DFT results

| formula | space group | system | theory | result |
|---|---|---|---|---|
| A15 AuTa₃ | - | +1% axial strain in the [001] direction | DFT-r2SCAN | lowest ω_opt(Γ) (< 0 if imaginary) 71.73 cm⁻¹ |
| BaCaIrGa | R3m | - | DFT-PBEsol | lowest ω_opt(Γ) (< 0 if imaginary) 60.22 cm⁻¹; phonon resistivity ρph perpendicular to c at room temperature 94.26 μΩ cm; c-axis resistivity due to electron-phonon scattering at room temperature 78.03 μΩ cm; total EPC strength λ 0.483; average distance an electron travels between collisions at room temperature 5.593 nm |
| AuMg₄Pd₂Rh | R3̄m | +2% axial strain in the [0001] direction | PET-MAD-S 1.6 (machine-learned potential) | lowest ω_opt(Γ) (< 0 if imaginary) 74.72 cm⁻¹ |
| As₃Ga₆P₂Sb | P4̄m2 | lattice parameters set to In₆P₂As₃Sb values | GFN1-xTB (tight binding) | lowest ω_opt(Γ) (< 0 if imaginary) 38.20 cm⁻¹ |